DFT results

| compound | symmetry | system | theory | remark | result | expt. |
|---|---|---|---|---|---|---|
| Ga2GeTe4 | #119 | - | GGA-PBEsol | - | density of states within about 0.2 eV of the Fermi level 0.609 states/eV per atom | - |
| intermetallic AgCu7 | #187 | at 3 GPa | r²SCAN | - | volume 13.2 Å³/atom | - |
| B2Br3I3 | P-6 | at 1 GPa | GW (G0W0@PBEsol) | - | calculated smallest direct gap 4.549 eV | - |
| intermetallic Ta4AlPb | #97 | - | HSE | - | density of states within about 0.2 eV of the Fermi level 0.509 states/eV per atom | - |
| Cd4Sn3S7 (cadmium tin sulfide) | #44 | - | PET-OMAD-S (machine-learned potential) | without LO-TO splitting | highest zone-center phonon 243 cm-1 | - |
| V5C6 | Cmmm | - | PET-OMat-S (machine-learned potential) | - | volume 8.5 Å³/atom | - |
| C6H2Br4 | P21/c | - | rVV10 | - | density 3.164 g/cm³; mean distance to the nearest neighbour 1.467 Å; lattice constant a 3.889 Å; lattice constant b 10.29 Å; lattice constant c 10.52 Å; β of the conventional cell 101.0 ° | - |
| La2FeIr4Ga3 | P-4m2 | - | GGA-PBEsol | not the ground state | elastic constant C13 133.5 GPa; elastic constant C33 201.7 GPa; elastic constant C44 37.85 GPa; largest spin moment on one atom 2.797 μB; Poisson's ratio (Hill average) 0.383; longitudinal speed of sound in a polycrystal 4.076 km/s | - |
| Na2UO4 | Cmmm | - | GAM | - | calculated smallest direct gap 1.727 eV | - |
| UGeSe | #139 | - | r²SCAN | - | density of states within about 0.2 eV of the Fermi level 0.920 states/eV per atom; spin polarisation near the Fermi level 77.72 %; largest spin moment on one atom 2.160 μB | ordered moment 0.3 μB (UGeTe type, for U) |
| triclinic NbS3 | - | - | HSE06+D3 | - | volume 19.0 Å³/atom | - |
| CuSnZn2O4 | Imm2 | - | TASK | - | density of states within about 0.2 eV of the Fermi level 0.221 states/eV per atom | - |
| TiZrHfS3Se3 | #8 | - | PBE0 | - | onset of strong absorption (10 per μm) 2.204 eV; reflectance at 589 nm 34.91 %; refractive index at 589 nm 3.868; extinction coefficient at 589 nm 0.268; refractive index at 193 nm 2.263; extinction coefficient at 193 nm 1.641 | - |
| intermetallic Au2Ni2SnBi | #63 | - | PET-OMat-S (machine-learned potential) | - | bulk modulus 94 GPa | - |
| intermetallic YSc2Pd3 | #123 | - | AM05 | doubtful: it includes the strain energy of another functional's geometry | formation energy -0.87 eV/atom | - |
| BiInTe3 (bismuth indium telluride) | #160 | - | HSE06+D3 | - | calculated smallest direct gap 1.251 eV | - |